DFT-PBE predicts that KMgAs (100) (P4/nmm) (6.9 Å film) has a VBM depth below vacuum of 3.6 eV.
DFT-PBE gives the (010) surface of Nb2AsP (Imm2) (3.4 Å film) a VBM depth below vacuum of 4.8 eV.
PET-MAD-S 1.6 (machine-learned potential) predicts that Al3P2As (100) (Imm2) (11.8 Å film) has a surface energy σ of 0.9 J m-2.
hybrid DFT (HSE06) gives the neutral Pb vacancy (site 1 of 3) in Pb3GeSi3C5 (P3m1) (36-atom cell) (remark: doubtful) a total spin magnetic moment of the cell of 0.500 μ_B and a highest spin magnetic moment among all atomic sites of 0.098 μ_B.
DFT-PBEsol gives Er substituting for Ti in TiSi3O8 (P2/m) (1 in 4) a length of lattice vector a of 4.309 angstrom, a unit cell dimension b of 2.757 angstrom, a unit-cell edge length c of 8.737 angstrom, an avg. dopant–NN distance (6 neighbors) of 2.091 angstrom and a volume change per atom of 2.239 %.
MACE-MPA-0 (machine-learned potential) gives Sb substituting for Pb in β-PbF2 (1 in 8) a substitution energy E_sub of 1.7 eV.
DFT-PBE gives the neutral Pt vacancy (site 1 of 2) in ordered Ba0.5Sr0.5PtSb3 (C2) (30-atom cell) a D(E) averaged from about 0.4 eV below to about 0.4 eV above EF of 0.453 states/eV per atom.
DFT-PBE gives SnGe2O6 (C2) (remark: doubtful) a mh* (harmonic average over directions) of 5.035 m_e.
DFT-PBE gives NiAs-type CrSb a length of lattice vector a of 4.015 angstrom, a unit-cell edge length c of 5.860 angstrom, a crystal density of 7.054 g/cc, a mean nearest-neighbour distance of 2.742 angstrom and a shortest interatomic distance of 2.742 angstrom. In experiments on it, a = 4.11 Å (NiAs type) and the density is 7.11 g/cm³ (hexagonal, 298 K).
PBE+D3(BJ) predicts that the neutral N interstitial in LiTi3Se6 (P-3m1) (30-atom cell) (remark: doubtful) has a D(E) averaged from about 0.4 eV below to about 0.4 eV above EF of 0.327 states/eV per atom.
DFT-PBE predicts that Li4Rh2HgSi (R3m) has a D(E) averaged from about 0.4 eV below to about 0.4 eV above EF of 0.382 states/eV per atom.
DFT-PBEsol predicts that the neutral Si vacancy (site 2 of 6) in ordered Si0.5Ge0.5 (Cm) (36-atom cell, Si-rich) has an E_f of 2.7 eV.